Simulation summary

Co in Fm-3m was studied in SCAN, where its net spin moment equals 1.8 μ_B/atom. Measurements on it find a saturation moment per atom of 1.7 μB (fcc, approximate value).